DFT results

| Crystal | Case | Theory | Average distance between the defect S atom and 3 neighboring Si atoms [Å] | Total magnetic moment (spin contribution) [μB] |
|---|---|---|---|---|
| 4H-SiC | Ti_Si–S_C center, 4H polytype, +1 charge state, Cs symmetry close to C_3v | r2SCAN | 2.174 | 1 |